First-principles data

crystal & symmetry & system & functional & remark & result & measured \\
\hline
CsPbI2Cl & P4/mmm & - & DFT (r2SCAN) & - & calculated density 4.540 g/cm3; avg. NN distance r$_{NN}$ 3.258 angstrom; lattice parameter a 6.386 angstrom; c-axis lattice parameter 5.644 angstrom; mean separation ⟨d⟩ between chlorine and its 2 closest neighbors 2.822 angstrom; mean separation ⟨d⟩ between iodine and its 2 closest neighbors 3.193 angstrom & - \\
GeSi4C4Sn & Cm & - & BLYP & - & density of electronic states g(E) within roughly 0.4 eV on either side of the Fermi level 0.098 states/eV per atom & - \\
Cu2O & Pn-3m & N substituting for O, 1 in 8 & r2SCAN+D3(BJ) & - & calculated HOMO-LUMO energy gap ΔE$_{HL}$ 0.000 eV & - \\
β-stannous telluride(001) surface & - & slab thickness = 6.3 Å & LDA+SOC & - & ionization potential 4.04 eV & - \\
RuO2 & P42/mnm & (001) surface, 6.2 Å film & DFT (PBEsol) & - & electron work function 4.47 eV & RuO2 (P42/mnm): work function 5.1 eV \\
HfSSe & P3m1 & neutral selenium-on-sulfur antisite, 27-atom cell, μ$_{i}$ = μ$_{i}$(pure element) & optB88-vdW & doubtful: it includes the strain energy of another functional's geometry & ΔE$_{f}$ 0.76 eV & - \\
ordered Mg$_{0.5}$Zn$_{0.5}$Te(11-20) surface & P3m1 & slab thickness = 8.8 Å & PET-MAD-S 1.6 (machine-learned potential) & - & E$_{surf}$ 0.30 J/m2 & - \\
fluorite-type PtAl2 & Fm-3m & (111) surface, 17.0 Å film & MEAM (force field) & - & E$_{surf}$ 0.56 J/m2 & - \\
WMoSe3Te & Pmn21 & sheet, 1 layer & HSEsol & - & calculated band gap 1.83 eV & - \\
D019 WCo3 & P63/mmc & - & DFT (PBE) & doubtful: the average over energy may be far from the value at the Fermi level itself, and can even change the other way & density of electronic states g(E) within roughly 0.4 eV on either side of the Fermi level 0.842 states/eV per atom; spin polarisation of the electronic states near the Fermi level -7.48 % & - \\
ordered Mg$_{0.5}$Cd$_{0.5}$Sc$_{2}$Al & R-3m & lithium incorporated on the magnesium sublattice, substituted fraction x = 1/4 & optB88-vdW & doubtful: it includes the strain energy of another functional's geometry & ΔE$_{sub}$ 0.07 eV & - \\
Ta$_{3}$CN$_{2}$ & R32 & - & DFT (PBEsol) & - & density of electronic states g(E) within roughly 0.4 eV on either side of the Fermi level 0.425 states/eV per atom & - \\
CoPtNi(010) surface & Imm2 & slab thickness = 8.9 Å & optB88-vdW & - & density of electronic states g(E) within roughly 0.2 eV on either side of the Fermi level 1.289 states/eV per atom; spin polarisation of the electronic states near the Fermi level -64.24 %; largest atomic spin magnetic moment 1.915 μB & - \\
PdAu & - & slab cut parallel to the (11-20) plane, approximately 8 Å thick, {110} in cubic notation, with platinum replacing the outermost palladium & RPBE & - & density of electronic states g(E) within roughly 0.2 eV on either side of the Fermi level 1.054 states/eV per atom & - \\
Ge3Si3N8 & R3 & S substituting for N (next to 2 Ge and 1 Si), 1 in 16 & DFT (PBEsol) & doubtful: it includes the strain energy of another functional's geometry & ΔE$_{sub}$ 3.91 eV & - \\
WMo$_{2}$VS$_{8}$ & Imm2 & neutral sulfur vacancy (site 2 of 4), cell size N$_{atoms}$ = 24 & HSE06+D3(BJ) & - & M$_{tot}$ per cell 1.975 μB; largest atomic spin magnetic moment 0.874 μB & - \\